DFT results

Ge1 Se2 Ta1 (P-6m2) by HISS => c13 24.77 GPa, c33 193.1 GPa, c44 14.23 GPa, isotropic Poisson ratio (VRH) 0.292
MgSrF2 (R-3m) by DFT-LDA => c13 36.49 GPa, c33 111.1 GPa, c44 21.15 GPa, isotropic Poisson ratio (VRH) 0.341
CsNa4CuO2Se (P4/mmm) by HSE12 => c13 13.46 GPa, c33 85.72 GPa, c44 5.98 GPa, isotropic Poisson ratio (VRH) 0.323
Mg1 Pb3 Sn2 Te6 (P3m1) by DFT (PBEsol) => c13 35.68 GPa, c33 68.46 GPa, c44 38.95 GPa, isotropic Poisson ratio (VRH) 0.265, aggregate compressional wave velocity V_P 3.338 km/s, transverse elastic wave velocity in the polycrystal 1.889 km/s
CaCoMnGe2 (I-4m2) by DFT (PBEsol) => c13 75.87 GPa, c33 161.8 GPa, c44 62.53 GPa, highest spin moment of any atom 2.394 μ_B, isotropic Poisson ratio (VRH) 0.264, aggregate compressional wave velocity V_P 5.327 km/s
Cs2 K1 Rb1 Se2 (P-4m2) by DFT (PBEsol) => c13 9.60 GPa, c33 25.12 GPa, c44 4.23 GPa, isotropic Poisson ratio (VRH) 0.336, aggregate compressional wave velocity V_P 2.524 km/s, transverse elastic wave velocity in the polycrystal 1.254 km/s
Au1 Rh1 S2 (R-3m) by DFT (PBEsol) => c13 104.3 GPa, c33 335.1 GPa, c44 20.28 GPa, isotropic Poisson ratio (VRH) 0.369, aggregate compressional wave velocity V_P 4.535 km/s, transverse elastic wave velocity in the polycrystal 2.064 km/s
Cu1 La1 Pd1 Zn1 (R3m) by DFT (PBEsol) => c13 55.74 GPa, c33 115.2 GPa, c44 24.48 GPa, isotropic Poisson ratio (VRH) 0.334, aggregate compressional wave velocity V_P 3.941 km/s, transverse elastic wave velocity in the polycrystal 1.969 km/s
Ba2 Cl2 Mn1 O2 (I4/mmm) by rVV10 (remark: not the ground state) => c13 35.21 GPa, c33 82.28 GPa, c44 21.39 GPa, highest spin moment of any atom 3.899 μ_B, isotropic Poisson ratio (VRH) 0.303, aggregate compressional wave velocity V_P 4.280 km/s
Ba1 Mg1 Se4 Ti1 (P4/nbm) by DFT (PBEsol) => c13 13.49 GPa, c33 63.02 GPa, c44 6.68 GPa, isotropic Poisson ratio (VRH) 0.316, aggregate compressional wave velocity V_P 3.169 km/s, transverse elastic wave velocity in the polycrystal 1.644 km/s
Ba1 O3 Pd1 (P6322) by DFT (PBEsol) => c13 62.46 GPa, c33 232.5 GPa, c44 37.93 GPa, isotropic Poisson ratio (VRH) 0.333, aggregate compressional wave velocity V_P 4.866 km/s, transverse elastic wave velocity in the polycrystal 2.434 km/s
Fe1 Mn3 Ni2 (P4/mmm) by DFT (PBEsol) (remark: doubtful: it relaxed to a cell whose proportions differ from the given one's by over 8%) => c13 155.7 GPa, c33 234.7 GPa, c44 131.6 GPa, highest spin moment of any atom 3.394 μ_B, isotropic Poisson ratio (VRH) 0.321